1. Al1 In1 O3 in R32, neutral Al on the In site, 40-atom supercell, elemental reference states: RPBE (remark: doubtful: it includes the strain energy of another functional's geometry) defect formation energy -3.65 eV
2. tetragonal WSi2 in I4/mmm, neutral W vacancy, 27-atom cell, Si-rich: PBE defect formation energy 2.17 eV
3. C1 N1 Nb2 in R-3m, neutral vacant C site, 28-atom supercell, elemental reference states: r²SCAN defect formation energy 1.20 eV
4. Hf1 N1 Zr1 in Pmn2$_{1}$, neutral vacant Hf site, 24-atom supercell, elemental reference states: PBE (remark: doubtful: it includes the strain energy of another functional's geometry) defect formation energy 3.83 eV
5. ordered MoS$_{0.75}$Te$_{1.25}$ in Cm, neutral vacant Te site (site 2 of 5), 24-atom supercell, elemental reference states: rVV10 defect formation energy 2.48 eV
6. ordered Ge$_{0.5}$Si$_{2}$Sn$_{0.5}$C$_{2}$ in Cm, neutral vacant C site (site 1 of 4), 30-atom supercell, elemental reference states: PBE defect formation energy 0.88 eV
7. Al2 N3 Sc1 in P-3m1, neutral Al on the Sc site, 36-atom supercell, elemental reference states: PET-OMat-S (machine-learned potential) defect formation energy 0.54 eV
8. ordered Mg$_{2}$Ge$_{0.5}$Si$_{0.5}$O$_{4}$ in P3m1, neutral vacant O site (site 3 of 4), 28-atom supercell, elemental reference states: PBE defect formation energy 5.98 eV
9. Cu4 La1 Pd1 in R3m, neutral vacant Pd site, 24-atom supercell, elemental reference states: MACE-MPA-0 (machine-learned potential) defect formation energy 1.51 eV
10. ZrC in R3m, neutral Zr vacancy (site 2 of 2), 28-atom cell, C-rich: PET-OMat-S (machine-learned potential) (remark: doubtful: it includes the strain energy of another functional's geometry) defect formation energy 4.84 eV
11. zinc-blende GaSb in F-43m, neutral Li interstitial, 32-atom cell, Sb-rich: PET-OMat-S (machine-learned potential) defect formation energy -0.45 eV
12. Al1 Ga2 N3 in Cmc2$_{1}$, neutral Ga on the Al site, 24-atom supercell, elemental reference states: PBE (remark: doubtful: it includes the strain energy of another functional's geometry) defect formation energy 1.99 eV
13. CuAu-ordered GaP$_{0.5}$As$_{0.5}$, neutral As on the Ga site, 32-atom supercell, elemental reference states: MACE-MPA-0 (machine-learned potential) defect formation energy 1.73 eV
14. Ga1 In1 O3 in R3c, neutral vacant Ga site, 40-atom supercell, elemental reference states: LDA defect formation energy 9.81 eV
15. Pb1 S1 Se1 Sn1 in Pmm2, neutral vacant S site, 32-atom supercell, elemental reference states: PET-OMAD-S (machine-learned potential) defect formation energy 1.85 eV
16. Cd3 S1 Se1 Te1 in P3m1, neutral Ar interstitial, 24-atom supercell, elemental reference states: PBEsol+D3(BJ) (remark: doubtful: it includes the strain energy of another functional's geometry) defect formation energy 1.77 eV
17. Ru3Sb in Pm-3m, neutral Sb-on-Ru antisite, 32-atom cell, Sb-rich: r²SCAN defect formation energy 0.43 eV
18. Al3 Cr1 O6 in R3, neutral vacant Al site (site 3 of 3), 40-atom supercell, elemental reference states: PBE (remark: doubtful) defect formation energy 7.25 eV
19. ordered In$_{0.8}$Al$_{0.2}$P$_{0.8}$As$_{0.2}$ in Cm, neutral interstitial As, 30-atom supercell, elemental reference states: LDA (remark: doubtful: it includes the strain energy of another functional's geometry) defect formation energy 1.97 eV
20. Hf1 O8 Si1 Zr2 in Cmm2, neutral vacant Zr site (site 2 of 2), 24-atom supercell, elemental reference states: PBE defect formation energy 14.21 eV
21. WC-type tantalum(IV) carbide in P-6m2, neutral H interstitial, Ta-rich limit, 36-atom supercell: PET-MAD-S 1.6 (machine-learned potential) defect formation energy -0.45 eV
22. MgGa2GeN4 in Pmm2, neutral Mg-on-Ge antisite, 32-atom cell, from the pure elements: PBEsol defect formation energy 1.77 eV
23. ordered Sn$_{0.5}$Ge$_{0.25}$Si$_{0.25}$O$_{2}$ in C2/m, neutral Si on the Sn site, 36-atom supercell, elemental reference states: revPBE+D3(BJ) (remark: doubtful: it includes the strain energy of another functional's geometry) defect formation energy -1.80 eV
24. Ge3 O8 Zr1 in Pmmm, neutral vacant Ge site (site 3 of 3), 36-atom supercell, elemental reference states: MACE-MPA-0+D3(BJ) (machine-learned potential) (remark: doubtful) defect formation energy 10.24 eV
25. MoCrC2 in P63/mmc, neutral Cr vacancy, 32-atom cell, from the pure elements: r2SCAN+rVV10 (remark: doubtful: it includes the strain energy of another functional's geometry) defect formation energy 5.52 eV
26. ordered W$_{0.5}$Mo$_{0.5}$N in Pmm2, neutral vacant Mo site, 32-atom supercell, elemental reference states: PET-MAD-S 1.6 (machine-learned potential) defect formation energy -1.69 eV
27. Mo1 S4 Se2 W2 in P3m1, neutral vacant Se site (site 1 of 2), 36-atom supercell, elemental reference states: vdW-DF-cx (remark: doubtful: it includes the strain energy of another functional's geometry) defect formation energy 2.63 eV
28. ordered In$_{0.5}$Ga$_{0.5}$N in P-4m2, neutral vacant In site, 32-atom supercell, elemental reference states: optB86b-vdW (remark: doubtful: it includes the strain energy of another functional's geometry) defect formation energy 5.77 eV
29. ordered InAl$_{0.5}$Ga$_{0.5}$S$_{3}$ in R3, neutral vacant In site (site 1 of 2), 30-atom supercell, elemental reference states: r²SCAN (remark: doubtful: it includes the strain energy of another functional's geometry) defect formation energy 4.12 eV
30. Ba2ZrHfO6 in P4/mmm, neutral O vacancy (next to 2 Zr), 30-atom cell, from the pure elements: SevenNet-l3i5 (machine-learned potential) defect formation energy 6.43 eV
31. monoclinic indium digermanate, neutral interstitial Ge, 33-atom supercell, elemental reference states: PBE defect formation energy 2.87 eV
32. dinickel phosphide in P31m, neutral vacant Ni site (4-fold site), P-rich limit, 27-atom supercell: LDA (remark: doubtful: it includes the strain energy of another functional's geometry) defect formation energy 0.62 eV